First-principles data

At the r2SCAN meta-GGA level, ThCaSb2 (P4/mmm, tetragonal) shows an atomic volume of 33 Å³/atom.
At the r2SCAN+rVV10 level, Ga6Te5Se (P-1, triclinic) shows a bulk modulus of 24 GPa.
According to r2SCAN meta-GGA, TaGe (P4/nmm, tetragonal) has a formation energy from the elements of -0.2 eV/atom.
According to r2SCAN meta-GGA, NdMg2Ni9 (R-3m) (remark: 4f moments left out) has a net spin moment of 0.3 μ_B/atom.
According to r2SCAN meta-GGA, the (001) surface of Ti6Si8SbSe (Imm2) has a surface energy per unit area of 0.3 J/m².
At the DFT (PBEsol) level, the (061) surface of TiTaN3 (Cmcm) shows a surface energy per unit area of 1.5 J/m².
According to r2SCAN meta-GGA, IrRb8Si45 (P-4m2, tetragonal) has a formation energy from the elements of 0.0 eV/atom.
At the r2SCAN meta-GGA level, a (0001) slab of Cu3Pt6Co18Si (P-3m1, trigonal) (slab: large) shows an adsorption energy E_ads of C at the r2SCAN level of 3.73 eV, an energy of adsorption of CH3 (r²SCAN meta-GGA) of 0.74 eV and an E_ads(C) − E_ads(CH3) (r²SCAN) of 2.99 eV.